Calculated properties

rock-salt VC (Fm-3m) by vdW-DF → D(E) averaged from about 0.2 eV below to about 0.2 eV above EF 0.618 states/eV per atom, mean Fermi velocity ⟨vF⟩ 4.351 10⁵ m/s
Nb1 S5 Se1 Sn2 (P3m1) by r2SCAN-L → D(E) averaged from about 0.2 eV below to about 0.2 eV above EF 0.279 states/eV per atom
CoIn2 (Fm-3m) by LDA+SOC → D(E) averaged from about 0.2 eV below to about 0.2 eV above EF 0.801 states/eV per atom
Co7 Cu1 Ni2 (P3m1), -3.6% [0001] uniaxial strain, lateral dimensions fixed by GGA-PBEsol → D(E) averaged from about 0.2 eV below to about 0.2 eV above EF 0.844 states/eV per atom, spin polarization near the Fermi level -60.85 %, max. atomic spin moment ms 1.564 Bohr magnetons, E_strain 19.64 meV/atom, uniaxial stress (+ tensile, − compressive) -17.58 GPa
As4 Hf3 O2 Zr1 (Amm2) by HSE06 → D(E) averaged from about 0.2 eV below to about 0.2 eV above EF 0.092 states/eV per atom
Ga2 Ge1 Ir2 (P-3m1) by LDA → D(E) averaged from about 0.2 eV below to about 0.2 eV above EF 0.358 states/eV per atom
L12 PtNi3 (Pm-3m) by TPSS → D(E) averaged from about 0.2 eV below to about 0.2 eV above EF 1.485 states/eV per atom, mean Fermi velocity ⟨vF⟩ 2.649 10⁵ m/s, spin polarization near the Fermi level -66.32 %, max. atomic spin moment ms 0.723 Bohr magnetons
MgCoCu2B (P4/mmm) by GGA-PBEsol → D(E) averaged from about 0.2 eV below to about 0.2 eV above EF 0.622 states/eV per atom
B4 Bi1 N2 P1 (Cm) by r²SCAN → D(E) averaged from about 0.2 eV below to about 0.2 eV above EF 0.246 states/eV per atom
Fe1 Mn4 Ni4 Pt1 (P4mm) by OFR2 → D(E) averaged from about 0.2 eV below to about 0.2 eV above EF 0.725 states/eV per atom, spin polarization near the Fermi level -47.80 %, max. atomic spin moment ms 3.580 Bohr magnetons
SrAg4Zn (P-6m2), +1% biaxial strain in the (0001) plane by r2SCAN+SOC (remark: doubtful) → D(E) averaged from about 0.2 eV below to about 0.2 eV above EF 0.417 states/eV per atom
La6InSn2 (P-62m) by r²SCAN → D(E) averaged from about 0.2 eV below to about 0.2 eV above EF 1.228 states/eV per atom
kotulskite (PdTe) (P63/mmc) by PBEsol+SOC → D(E) averaged from about 0.2 eV below to about 0.2 eV above EF 0.499 states/eV per atom, mean Fermi velocity ⟨vF⟩ 5.587 10⁵ m/s
Cr6 Ni1 Pt1 (Pm-3) by r2SCAN+rVV10 → D(E) averaged from about 0.2 eV below to about 0.2 eV above EF 1.401 states/eV per atom
WC-type ZrTe, +1.2% strain applied along the [11-20] axis by LAK → D(E) averaged from about 0.2 eV below to about 0.2 eV above EF 0.138 states/eV per atom
Ag1 In1 (Pm-3m) by GGA-PBEsol → D(E) averaged from about 0.2 eV below to about 0.2 eV above EF 0.392 states/eV per atom, mean Fermi velocity ⟨vF⟩ 11.75 10⁵ m/s
Sc4Co3 (R-3m) by SOGGA11 → D(E) averaged from about 0.2 eV below to about 0.2 eV above EF 0.727 states/eV per atom
niccolite (NiAs), under biaxial strain of -1.5% in the (10-10) plane by LDA → D(E) averaged from about 0.2 eV below to about 0.2 eV above EF 0.571 states/eV per atom, mean Fermi velocity ⟨vF⟩ 5.316 10⁵ m/s, E_strain 3.607 meV/atom, mean biaxial stress (tension positive) -2.937 GPa
Ag1 Al1 Ni1 Pd3 (P-6m2) by GGA-PBEsol (remark: doubtful) → D(E) averaged from about 0.2 eV below to about 0.2 eV above EF 0.479 states/eV per atom
Au4 Hf2 Pd3 (C2/m) by r2SCAN-L → D(E) averaged from about 0.2 eV below to about 0.2 eV above EF 0.324 states/eV per atom
I6 Mn1 Rb2 (Fm-3m), same cell size and shape as K2MnI6 by r²SCAN → D(E) averaged from about 0.2 eV below to about 0.2 eV above EF 0.383 states/eV per atom, spin polarization near the Fermi level 26.50 %, max. atomic spin moment ms 3.742 Bohr magnetons
Si2 W3 (P4/mbm) by HSE06 → D(E) averaged from about 0.2 eV below to about 0.2 eV above EF 0.430 states/eV per atom, GH 101.9 GPa, E_VRH 272.5 GPa, elastic constant C11 373.1 GPa, elastic constant C12 257.5 GPa, elastic constant C13 218.2 GPa
Cu3 Zr5 (P4/mmm) by GGA-PBEsol → D(E) averaged from about 0.2 eV below to about 0.2 eV above EF 0.790 states/eV per atom
Ir7 Sn1 (Fm-3m) by rMS-RPBEl (remark: doubtful) → D(E) averaged from about 0.2 eV below to about 0.2 eV above EF 0.752 states/eV per atom
ordered Hf0.5Zr0.5B2 (P6/mmm), under biaxial strain of -1% in the (10-10) plane by HISS → D(E) averaged from about 0.2 eV below to about 0.2 eV above EF 0.086 states/eV per atom, E_strain 4.317 meV/atom, mean biaxial stress (tension positive) -7.096 GPa
C1 Ga2 Lu4 (I4/mmm) by HSE06 → D(E) averaged from about 0.2 eV below to about 0.2 eV above EF 0.213 states/eV per atom, GH 26.74 GPa, E_VRH 71.42 GPa, elastic constant C11 172.9 GPa, elastic constant C12 5.81 GPa, elastic constant C13 45.81 GPa
C4 Cr1 Hf1 Ti2 (C2/m) by GGA-PBEsol → D(E) averaged from about 0.2 eV below to about 0.2 eV above EF 0.434 states/eV per atom, spin polarization near the Fermi level 39.36 %, max. atomic spin moment ms 1.093 Bohr magnetons
Hf1 S4 V1 (P-3m1) by r2SCAN+D3(BJ)-ATM → D(E) averaged from about 0.2 eV below to about 0.2 eV above EF 0.287 states/eV per atom, spin polarization near the Fermi level 91.70 %, max. atomic spin moment ms 1.177 Bohr magnetons, orbital magnetic moment μL of the most magnetic species -0.016 Bohr magnetons
Cu2 La2 Pb1 Sn1 (P-6m2), (0001) in-plane biaxial strain of +1.6%, no out-of-plane cell relaxation by r²SCAN → D(E) averaged from about 0.2 eV below to about 0.2 eV above EF 0.223 states/eV per atom, E_strain 7.038 meV/atom, mean biaxial stress (tension positive) 2.954 GPa
Co3 Nb1 Ru1 Ta1 (R3m) by GGA-PBEsol → D(E) averaged from about 0.2 eV below to about 0.2 eV above EF 1.473 states/eV per atom, spin polarization near the Fermi level -1.67 %, max. atomic spin moment ms 0.155 Bohr magnetons
Al8 Cu1 (I4/mmm), (001) in-plane biaxial strain of +2%, no out-of-plane cell relaxation by HSEsol → D(E) averaged from about 0.2 eV below to about 0.2 eV above EF 0.297 states/eV per atom, mean biaxial stress (tension positive) 4.275 GPa
Co1 Y3 Zn2 (P4/mmm), under 1 GPa by GGA-PBEsol (remark: doubtful: the average over energy may be far from the value at the Fermi level itself, and can even change the other way) → D(E) averaged from about 0.2 eV below to about 0.2 eV above EF 0.778 states/eV per atom